First-principles data

Task: estimate the PBEsol result for Cs2LiCoC6N6 [Fm-3m].
Answer: hole eff. mass (directional harmonic avg.) 3.463 m0

Task: estimate the PBEsol result for AgPb2GaS4 [Pmn2_1].
Answer: hole eff. mass (directional harmonic avg.) 0.749 m0

Task: estimate the r2SCAN+D3(BJ) result for BeNa2F4 [I-42m].
Answer: hole eff. mass (directional harmonic avg.) 4.211 m0

Task: estimate the vdW-DF3-opt1 result for C20H16Br2 [P-1] (at 1.5 GPa) (remark: doubtful).
Answer: hole eff. mass (directional harmonic avg.) 3.322 m0

Q: What does GFN1-xTB (tight binding) give for wurtzite BP (+2.25% shear strain between [1-100] and [11-20])?
A: The hole eff. mass (directional harmonic avg.) is 0.302 m0, the energy difference ΔE with respect to the unstrained lattice is 2.684 meV/atom and the shear stress component is 3.193 GPa.

Task: estimate the r2SCAN+D3(BJ) result for InGaAlTe3 [Cm] (+0.8% biaxial strain in the (001) plane).
Answer: hole eff. mass (directional harmonic avg.) 0.676 m0, energy difference ΔE with respect to the unstrained lattice 0.647 meV/atom and direction-averaged in-plane stress σ_ip (positive for tension) 0.427 GPa

Q: What does mBJ give for C7H7ClO4 [P-1] (at 0.5 GPa) (remark: doubtful)?
A: The hole eff. mass (directional harmonic avg.) is 4.325 m0.

Task: estimate the SCAN result for In5Ga3Se8 [Pm].
Answer: hole eff. mass (directional harmonic avg.) 0.483 m0

Task: estimate the PBEsol+U result for V2MoO8 [Cmm2] (+0.75% uniaxial strain along [100]).
Answer: hole eff. mass (directional harmonic avg.) 1.937 m0, energy difference ΔE with respect to the unstrained lattice 0.571 meV/atom and stress along the uniaxial loading direction (positive for tension) 1.923 GPa

Q: What does LDA give for defect chalcopyrite CdAl2Se4 (+0.8% biaxial strain in the (001) plane) (remark: doubtful)?
A: The hole eff. mass (directional harmonic avg.) is 0.375 m0.

Q: What does LDA give for K2AuCuSe2 [C2/m]?
A: The hole eff. mass (directional harmonic avg.) is 0.346 m0.

Q: What does r2SCAN give for SrPb5Te6 [C2/m] (+1.5% biaxial strain in the (001) plane)?
A: The hole eff. mass (directional harmonic avg.) is 0.196 m0, the energy difference ΔE with respect to the unstrained lattice is 2.763 meV/atom and the direction-averaged in-plane stress σ_ip (positive for tension) is 0.835 GPa.

Q: What does r2SCAN give for Mg4HgPbSe4Te2 [Cm] (+1.5% biaxial strain in the (010) plane)?
A: The hole eff. mass (directional harmonic avg.) is 0.879 m0, the energy difference ΔE with respect to the unstrained lattice is 1.932 meV/atom and the direction-averaged in-plane stress σ_ip (positive for tension) is 0.697 GPa.

Q: What does PBEsol give for K3CuS2 [I4_1/amd] (remark: doubtful)?
A: The hole eff. mass (directional harmonic avg.) is 2.478 m0.

Task: estimate the PBEsol result for ScAgSe2 [P-3m1] (+1.5% biaxial strain in the (10-10) plane).
Answer: hole eff. mass (directional harmonic avg.) 0.239 m0, energy difference ΔE with respect to the unstrained lattice 3.161 meV/atom and direction-averaged in-plane stress σ_ip (positive for tension) 1.692 GPa

Q: What does optB86b-vdW give for LiLuPdGe [F-43m]?
A: The hole eff. mass (directional harmonic avg.) is 0.214 m0, the arithmetic mean of the Voigt and Reuss shear moduli is 40.91 GPa, the Young's modulus (Voigt–Reuss–Hill average) is 107.6 GPa, the elastic constant C11 is 125.2 GPa and the elastic constant C12 is 82.77 GPa.